Computed values

Crystal & Symmetry & Method & Result & measured \\
\hline
AuAgSn₄ & I-4m2 & r²SCAN & volume 24 Å³ per atom & - \\
Heusler MnCo₂Ge & - & HISS & density of states within about 0.2 eV of the Fermi level 0.373 states/eV per atom; spin polarisation near the Fermi level -51.00 %; largest spin moment on one atom 4.212 μB & ordered moment 3.61 μB (for Mn, spin moment, neutron scattering) \\
C₁₀H₁₀Cl₂N₂Pd & C2/m & rVV10 & mean electron effective mass 2.09 electron masses & - \\
Fr2PtF5 & P4/mmm & r²SCAN & density of states within about 0.2 eV of the Fermi level 0.062 states/eV per atom & - \\